{"compound": "gaseous Co(CO)3(NO)", "system": "name: tricarbonyl(nitrosyl)cobalt", "method": "CCSD(T)//ωB97X-D3(BJ)", "remark": "not checked against measurements; a large triples correction", "adiabatic ionisation potential (AIP) [eV]": 8.28}
{"compound": "gaseous SbCl(NiPr2)", "system": "name: chloro(diisopropylamido)antimony", "method": "ωB97M-V//ωB97X-D3(BJ)", "remark": "not checked against measurements", "adiabatic ionisation potential (AIP) [eV]": 6.66}
{"compound": "gaseous MoO(NH2)(iPr-amd)", "system": "name: amido(N,N'-diisopropylacetamidinato)oxomolybdenum", "method": "ωB97M-V//ωB97X-D3(BJ)", "remark": "not checked against measurements", "adiabatic ionisation potential (AIP) [eV]": 6.01}
{"compound": "gaseous Sn(allyl)Cl3", "system": "name: (allyl)trichlorotin", "method": "B2GP-PLYP-D3(BJ)//ωB97X-D3(BJ)", "remark": "not checked against measurements", "adiabatic ionisation potential (AIP) [eV]": 9.05}
{"compound": "gaseous LaCl2(CO)", "system": "name: carbonyldichlorolanthanum", "method": "ωB97M-V//ωB97X-D3(BJ)", "remark": "not checked against measurements", "adiabatic ionisation potential (AIP) [eV]": 6.20}
{"compound": "gaseous SbH2(OtBu)", "system": "name: (tert-butoxo)dihydridoantimony", "method": "B2GP-PLYP-D3(BJ)//ωB97X-D3(BJ)", "remark": "not checked against measurements; the ion is at best metastable", "adiabatic ionisation potential (AIP) [eV]": 8.54}
{"compound": "gaseous BMe(CH2SiMe3)", "system": "name: methyl(trimethylsilylmethyl)boron", "method": "ωB97M-V//ωB97X-D3(BJ)", "remark": "not checked against measurements", "adiabatic ionisation potential (AIP) [eV]": 5.30}
{"compound": "gaseous Co(allyl)(CO)2", "system": "name: (allyl)dicarbonylcobalt", "method": "CCSD(T)//ωB97X-D3(BJ)", "remark": "not checked against measurements; a large triples correction; spin-contaminated", "adiabatic ionisation potential (AIP) [eV]": 7.24}
{"compound": "gaseous SeCl(NiPr2)", "system": "name: chloro(diisopropylamido)selenium", "method": "B2GP-PLYP-D3(BJ)//ωB97X-D3(BJ)", "remark": "not checked against measurements; the ion is at best metastable", "adiabatic ionisation potential (AIP) [eV]": 7.80}
{"compound": "gaseous Ag(dmae)", "system": "name: (2-dimethylaminoethoxo)silver", "method": "B2GP-PLYP-D3(BJ)//ωB97X-D3(BJ)", "remark": "not checked against measurements; the ion is at best metastable", "adiabatic ionisation potential (AIP) [eV]": 7.25}
{"compound": "gaseous Se(tBu)2", "system": "name: bis(tert-butyl)selenium", "method": "CCSD(T)//ωB97X-D3(BJ)", "remark": "not checked against measurements", "adiabatic ionisation potential (AIP) [eV]": 7.76}
{"compound": "gaseous Cr(C6H6)(CO)3", "system": "name: (benzene)tricarbonylchromium", "method": "r²SCAN-D4//ωB97X-D3(BJ)", "remark": "not checked against measurements; the double hybrid and the other functionals disagree", "adiabatic ionisation potential (AIP) [eV]": 7.30}
{"compound": "gaseous NiMe(tmeda)", "system": "name: methyl(tetramethylethylenediamine)nickel", "method": "ωB97M-V//ωB97X-D3(BJ)", "remark": "not checked against measurements", "adiabatic ionisation potential (AIP) [eV]": 5.35}
{"compound": "gaseous WClBr4", "system": "name: tetrabromochlorotungsten", "method": "ωB97M-V//ωB97X-D3(BJ)", "remark": "not checked against measurements", "adiabatic ionisation potential (AIP) [eV]": 8.58, "AEA [eV]": 3.71, "anion VDE [eV]": 3.84}
{"compound": "gaseous WF5(NiPr2)", "system": "name: (diisopropylamido)pentafluorotungsten", "method": "PBE0-D3(BJ)//ωB97X-D3(BJ)", "remark": "not checked against measurements; the ion is at best metastable", "adiabatic ionisation potential (AIP) [eV]": 8.76}
{"compound": "gaseous Hf(OMe)3(thf)", "system": "name: trimethoxo(tetrahydrofuran)hafnium", "method": "ωB97M-V//ωB97X-D3(BJ)", "remark": "not checked against measurements", "adiabatic ionisation potential (AIP) [eV]": 3.85}
{"compound": "gaseous Cr(CO)4(NCMe)", "system": "name: (acetonitrile)tetracarbonylchromium", "method": "ωB97M-V//ωB97X-D3(BJ)", "remark": "not checked against measurements; far from the other functionals; the double hybrid and the other functionals disagree; a ground state's spin is unsure", "adiabatic ionisation potential (AIP) [eV]": 6.20}
{"compound": "gaseous WO2(NEt2)2", "system": "name: bis(diethylamido)dioxotungsten", "method": "B2GP-PLYP-D3(BJ)//ωB97X-D3(BJ)", "remark": "not checked against measurements", "adiabatic ionisation potential (AIP) [eV]": 7.84, "AEA [eV]": 0.29, "anion VDE [eV]": 1.23}